Simulation summary

At the r²SCAN ΔSCF level, Si on As's site next to Si on Ga's site in zinc-blende GaAs in F-43m (charge 0, atom: As with 1 Si at 2.40 Å and 3 Ga at 2.48 to 2.49 Å, 2.4 Å from the defect) (remark: such values missed their lab check; one k-point can split like atoms by about 0.3 eV) shows a core-level As 3d binding-energy shift (relative to the perfect crystal) of 0.31 eV, an initial-state part of the As 3d shift (relative to the perfect crystal) of 0.32 eV and a final-state (screening) part of the As 3d shift (relative to the perfect crystal) of -0.01 eV. According to HSE06 ΔSCF on r²SCAN geometries, the (Si_B–Si_B) defect complex in cubic BAs in F-43m, cubic (charge 0, atom: As with 2 B at 1.99 Å and 2 Si at 2.27 to 2.28 Å, 2.3 Å from the defect) (remark: such values missed their lab check; one k-point can split like atoms by about 0.3 eV) has a core-level As 3d binding-energy shift (relative to the perfect crystal) of -0.61 eV. According to PBEsol ΔSCF on HSE06 geometries, an As atom (bonded to 1 Al at 2.42 Å and 3 Ga at 2.45 to 2.49 Å; 4.1 Å from the defect's centre; 4.9 Å into the Al0.25Ga0.75As from the interface) at Ga on As's site (charge -2; 5.0 Å into the Al0.25Ga0.75As from the interface) in a stack of pseudomorphic Al0.25Ga0.75As on GaAs(001) (remark: atoms' shifts narrowly missed their lab check; one small model of the interface; the alloy is an ordered stand-in; includes this model's interface dipole) has a core-level As 3d binding-energy shift (relative to the mean line inside the GaAs without the defect) of -0.53 eV, an initial-state part of the As 3d shift (relative to the mean line inside the GaAs without the defect) of -0.58 eV and a final-state (screening) part of the As 3d shift (relative to the mean line inside the GaAs without the defect) of 0.05 eV. According to HSE06 ΔSCF, an As atom (bonded to 2 Ga at 2.52 to 2.56 Å, 1 As at 2.57 Å and 1 In at 2.78 Å; 1.8 Å from the defect's centre; 1.4 Å into the In0.5Ga0.5As from the interface) at an As dangling bond (backed by two Ga and one In) with added F (charge 0; 0.3 Å into the amorphous Al2O3 from the interface) in a stack of Al2O3 on In0.5Ga0.5As(110) (remark: atoms' shifts narrowly missed their lab check; one small model of the interface; the alloy is an ordered stand-in; the passivant doesn't stay bonded at the defect; the defect has rebonded away from its first site) has a core-level As 3d binding-energy shift (relative to the mean line inside the In0.5Ga0.5As without the defect) of 0.43 eV.